Calculated properties

SrSn<sub>2</sub>P<sub>2</sub> [P-3m1] was studied in r2SCAN+rVV10, where its Pugh's ratio B/G equals 1.51, its longitudinal speed of sound equals 3.74 km/s, its S-wave velocity V<sub>S</sub> equals 2.21 km/s, its Debye velocity equals 2.45 km/s, its θ<sub>D</sub> equals 243 K and its minimum lattice thermal conductivity equals 0.50 W/mK.
Within r²SCAN, YNiBN [P4/nmm] (remark: metallic, and in good metals electrons carry most of the heat) is found to have a Pugh's ratio B/G of 1.71, a longitudinal speed of sound of 7.38 km/s, a S-wave velocity V<sub>S</sub> of 4.23 km/s, a Debye velocity of 4.70 km/s, a θ<sub>D</sub> of 623 K and a minimum lattice thermal conductivity of 1.7 W/mK.
Within r²SCAN, Y3Ge2Si2 [C2/m] (remark: metallic, and in good metals electrons carry most of the heat) is found to have a Pugh's ratio B/G of 1.70, a longitudinal speed of sound of 5.41 km/s, a S-wave velocity V<sub>S</sub> of 3.11 km/s, a Debye velocity of 3.45 km/s, a θ<sub>D</sub> of 371 K and a minimum lattice thermal conductivity of 0.84 W/mK.
Within r²SCAN, La<sub>2</sub>Ga<sub>6</sub>Sn [P-3m1] (remark: metallic, and in good metals electrons carry most of the heat) is found to have a Pugh's ratio B/G of 1.87, a longitudinal speed of sound of 4.10 km/s, a S-wave velocity V<sub>S</sub> of 2.29 km/s, a Debye velocity of 2.55 km/s, a θ<sub>D</sub> of 272 K and a minimum lattice thermal conductivity of 0.62 W/mK.
C<sub>14</sub>H<sub>6</sub>CoKN<sub>2</sub>O<sub>8</sub> [I4<sub>1</sub>/a] was studied in r2SCAN+rVV10, where its Pugh's ratio B/G equals 2.83, its longitudinal speed of sound equals 3.97 km/s, its S-wave velocity V<sub>S</sub> equals 1.95 km/s, its Debye velocity equals 2.19 km/s, its θ<sub>D</sub> equals 299 K and its minimum lattice thermal conductivity equals 0.92 W/mK.
Within r²SCAN, CaRhAlSi<sub>2</sub> [I-4m2] (remark: metallic, and in good metals electrons carry most of the heat) is found to have a Pugh's ratio B/G of 1.73, a longitudinal speed of sound of 6.75 km/s, a S-wave velocity V<sub>S</sub> of 3.85 km/s, a Debye velocity of 4.28 km/s, a θ<sub>D</sub> of 496 K and a minimum lattice thermal conductivity of 1.2 W/mK.
AgSn<sub>4</sub>Se<sub>8</sub> [R-3m] was studied in r2SCAN+rVV10 (remark: metallic, and in good metals electrons carry most of the heat), where its Pugh's ratio B/G equals 1.67, its longitudinal speed of sound equals 3.48 km/s, its S-wave velocity V<sub>S</sub> equals 2.01 km/s, its Debye velocity equals 2.23 km/s, its θ<sub>D</sub> equals 224 K and its minimum lattice thermal conductivity equals 0.48 W/mK.
Within r²SCAN, YAu<sub>3</sub>Al<sub>7</sub> [R-3c] (remark: metallic, and in good metals electrons carry most of the heat) is found to have a Pugh's ratio B/G of 1.62, a longitudinal speed of sound of 5.30 km/s, a S-wave velocity V<sub>S</sub> of 3.09 km/s, a Debye velocity of 3.42 km/s, a θ<sub>D</sub> of 390 K and a minimum lattice thermal conductivity of 0.93 W/mK.
Within r2SCAN+rVV10, Cs<sub>2</sub>KInSb<sub>2</sub> [Ibam] is found to have a Pugh's ratio B/G of 2.08, a longitudinal speed of sound of 2.40 km/s, a S-wave velocity V<sub>S</sub> of 1.30 km/s, a Debye velocity of 1.45 km/s, a θ<sub>D</sub> of 124 K and a minimum lattice thermal conductivity of 0.23 W/mK.
Within r²SCAN, Ti4PdCu [Cmmm] (remark: metallic, and in good metals electrons carry most of the heat) is found to have a Pugh's ratio B/G of 2.65, a longitudinal speed of sound of 5.78 km/s, a S-wave velocity V<sub>S</sub> of 2.89 km/s, a Debye velocity of 3.25 km/s, a θ<sub>D</sub> of 386 K and a minimum lattice thermal conductivity of 1.0 W/mK.
Within r2SCAN+U, Ni<sub>2</sub>Te<sub>3</sub>O<sub>8</sub> [C2/c] is found to have a Pugh's ratio B/G of 1.50, a longitudinal speed of sound of 4.38 km/s, a S-wave velocity V<sub>S</sub> of 2.60 km/s, a Debye velocity of 2.88 km/s, a θ<sub>D</sub> of 354 K and a minimum lattice thermal conductivity of 0.91 W/mK.
Within r²SCAN, La<sub>2</sub>YIn<sub>3</sub> [P4/mmm] (remark: metallic, and in good metals electrons carry most of the heat) is found to have a Pugh's ratio B/G of 2.25, a longitudinal speed of sound of 3.59 km/s, a S-wave velocity V<sub>S</sub> of 1.90 km/s, a Debye velocity of 2.12 km/s, a θ<sub>D</sub> of 204 K and a minimum lattice thermal conductivity of 0.43 W/mK.